Computed values

Mg5SeS4 (I4/mmm) / r2SCAN+rVV10 / modulus of rigidity (G) 56 GPa / modulus of elasticity 136 GPa
Th6Mn23-type Zr6Fe23 / r2SCAN / site magnetic moment (max.) 2.81 μB / saturation magnetization 1.45 T / magnitude of the spin polarisation of the Fermi-level density of states 33 % / energy change from FM to the most stable non-FM ordering 63 meV per magnetic atom